First-principles data

Formula, Space group, Case, Method, Remark, Result
AlAuGa2P4, #6, -, DFT (PBE), -, DOS within ~0.2 eV of EF 0.317 states/eV per atom
SnGeSi3, R3m, -, DFT (PBEsol), -, DOS within ~0.2 eV of EF 0.077 states/eV per atom
GaAlSb2, Cm, +2% biaxial strain in the (001) plane, r²SCAN+rVV10, -, DOS within ~0.2 eV of EF 0.377 states/eV per atom
AlAsB2P2, #156, +3% isotropic strain within the (10-10) plane, DFT (r2SCAN), -, DOS within ~0.2 eV of EF 0.115 states/eV per atom; energy difference ΔE with respect to the unstrained lattice 22.91 meV atom⁻¹; mean biaxial stress (tension positive) 7.808 GPa
N2TiZr, #123, -, DFT (r2SCAN), -, DOS within ~0.2 eV of EF 0.413 states/eV per atom
NbS4Sc, #10, +2.25% isotropic strain within the (100) plane, DFT (PBEsol), -, DOS within ~0.2 eV of EF 0.127 states/eV per atom
Ta2TiW3, #10, -, optB88-vdW, -, DOS within ~0.2 eV of EF 1.002 states/eV per atom
Ge5Si2C, P3m1, -, DFT (PBE), -, DOS within ~0.2 eV of EF 0.074 states/eV per atom
IrRu3, #25, "(001)-plane biaxial strain: +4.5%, cell clamped out of plane", revTPSS, -, DOS within ~0.2 eV of EF 1.002 states/eV per atom
CsCl-type AuLi, -, -, DFT-LDA, -, DOS within ~0.2 eV of EF 0.246 states/eV per atom; avg. Fermi velocity vF 11.18 10⁵ m/s
Ti2GaP3, P-6m2, -, DFT (PBE), doubtful, DOS within ~0.2 eV of EF 0.338 states/eV per atom
CoNiPtSi6, #107, 6 GPa, DFT (r2SCAN), -, DOS within ~0.2 eV of EF 0.118 states/eV per atom